DFT results

As1 Ge5 Y8 in I-4 | r2SCAN | mean Bader basin volume (Y): 17.1 Å³ | mean Bader basin volume (Ge): 34.7 Å³ | mean Bader basin volume (As): 33.7 Å³
Ge1 Li2 O5 Ti1 in P4/nmm | r2SCAN | mean Bader basin volume (Li): 3.2 Å³ | mean Bader basin volume (Ti): 7.4 Å³ | mean Bader basin volume (Ge): 7.6 Å³ | mean Bader basin volume (O): 15.1 Å³